Calculated properties

## silica (SiO$_2$) in P2$_1$3, #198, under uniaxial strain of +2.4% in the [110] direction
DFT-PBEsol results
remark: doubtful
direction-averaged hole mass m$_h$ (harmonic mean): 1.991 m0

## HfSnS$_2$Se$_2$, sheet
DFT-r2SCAN results
remark: doubtful: the gap is so narrow that the bands may be crossed or inverted
computed band gap: 0.11 eV

## AgIn in P$\bar{6}$m2, #187, ε$_{biax}$ = -1% in the (11$\bar{2}$0) plane
DFT-PBEsol results
length of lattice vector a: 3.177 Å
unit-cell parameter c: 4.477 Å
crystallographic density D$_x$: 9.338 g/cc
average nearest-neighbor distance: 2.896 Å
d$_{min}$(Ag–first shell): 2.896 Å
longest Ag bond length in the first coordination shell: 3.234 Å

## Al$_6$N$_5$As in P3m1, #156
DFT-PBEsol results
volume per atom: 12.3 Å^3/atom